First-principles data

Within r²SCAN, CaZnOS [P63mc] is found to have a bulk modulus of 78 GPa.
AuAg$_2$AsSe$_4$ [I$\bar{4}$, No. 82] was studied in r2SCAN+rVV10, where its nearest neighbours (As–Se) equals 2.39 Å, its nearest neighbours (Au–Se) equals 2.56 Å and its nearest neighbours (Ag–Se) equals 2.61 Å.